According to DFT (r2SCAN), the (100) face of CrW3B4 (space group Imm2) (4.6 Å thick) has a vacuum work function of 4.59 eV. At the DFT (LDA) level, the (010) face of IrYGe (space group Pnma) (8.5 Å thick) shows a vacuum work function of 3.96 eV.